Simulation summary

Crystal	Case	Theory	Smallest aluminum–chlorine internuclear separation (central atom to ligand) [Å]	Maximum centre-to-ligand Al–Cl distance [Å]	Al-N internuclear distance [Å]	Cl–Al–Cl valence angle [degrees]	Smallest Cl–Al–N valence angle [degrees]	θ_max(Cl–Al–N) [degrees]
gaseous AlCl2(NiPr2)⁻	doublet, anion of: dichloro(diisopropylamido)aluminium	ωB97X-D3(BJ)	2.212	2.224	1.835	107	108	111